First-principles data

amorphous SiO2 with 4.1×10¹⁴ OH/cm², reaction [C5H9O2]* + Mo(CO)6 → [C5H9O2]Mo(CO)5* + CO at a full inhibitor layer of pivalic acid (bound by tBuCOOH + OH* → C5H9O2* + H2O; 2.8 per nm²), at a gas pressure of 10 Pa, in a 1.45 nm² simulation cell
functional: transition-state theory on HSE06-D3(BJ)//r²SCAN+rVV10
remark: not checked against measurements; one patch of a glass that a learned potential made; the slab has a lower form; with estimated vibrations
log10 of net reaction events per site per second at 150 °C, disregarding competing reactions: -11.4
log10 of net reaction events per site per second at 250 °C, disregarding competing reactions: -9.2
log10 of net reaction events per site per second at 350 °C, disregarding competing reactions: -7.7